LAK on r²SCAN geometries predicts that a Ga atom (bonded to 4 O; 3.80 Å from the defect) at interstitial H (charge +1; as a hydroxyl; nearest metals Zn at 2.3 Å, Zn at 2.4 Å, Zn at 2.5 Å, In at 2.5 Å and In at 2.7 Å) in a-InGaZnO4 (remark: such values missed their lab check; a learned potential made the glass) has a ⁷¹Ga quadrupolar coupling constant C_Q of 18.1 MHz.